Simulation summary

DFT-r2SCAN predicts that BaLa5S8 in No. 82 has a ρλ figure of merit along the worst transport axis of 44.3 ×10⁻¹⁶ Ω m². DFT-r2SCAN gives Ir2Mo in No. 63 a ρλ figure of merit along the worst transport axis of 13.8 ×10⁻¹⁶ Ω m². DFT-r2SCAN gives HfNiPZr in No. 11 a ρλ figure of merit along the worst transport axis of 47.6 ×10⁻¹⁶ Ω m². DFT-r2SCAN gives Ag2BaCa2In2 in No. 166 a ρλ figure of merit along the worst transport axis of 97.8 ×10⁻¹⁶ Ω m².